First-principles data

1. F6InMnTl (P-31c, no. 163): r2SCAN+U me* in the ab plane 0.62 m_e, electron mass parallel to the c-axis 0.64 m_e
2. Cl3LiV (C2/m, no. 12): r2SCAN+U electron effective mass along [101] 1.9 m_e, b-axis electron effective mass 12 m_e
3. C2H7BaO8P (P2_1/c, no. 14): r2SCAN+rVV10 me* along a 4.9 m_e, b-axis electron effective mass 30 m_e
4. AlF6LiMg (P321, no. 150): r2SCAN me* in the ab plane 0.58 m_e, electron mass parallel to the c-axis 0.59 m_e